Q: What does SevenNet-0 (machine-learned potential) give for orthorhombic CoNiF₄ (space group Cmmm)?
A: The G_Hill is 25.97 GPa and the E_VRH is 71.24 GPa.

Q: What does LDA give for hexagonal InGaSe₂ (space group P-6m2) (remark: doubtful: it includes the strain energy of another functional's geometry)?
A: The enthalpy of formation is -0.49 eV/atom.

Task: estimate the r2SCAN result for a two-dimensional (2D) nanosheet of PtSSe (-3% in-plane biaxial strain).
Answer: mean nearest-neighbor separation 2.408 angstrom, thickness between the outermost atoms 2.783 angstrom, shortest center-to-vertex distance in the Se coordination polyhedron 2.479 angstrom and longest Se bond length in the first coordination shell 2.487 angstrom

Q: What does PBE give for trigonal NbSi₅C₃Ge₃ (space group P3m1) (under biaxial strain of +2.4% in the (0001) plane)?
A: The length of lattice vector a is 3.554 angstrom, the c-axis lattice parameter is 18.14 angstrom, the density is 4.077 g/cm^3, the mean nearest-neighbor separation is 2.082 angstrom, the shortest center-to-vertex distance in the C coordination polyhedron is 1.864 angstrom and the longest C bond length in the first coordination shell is 2.124 angstrom.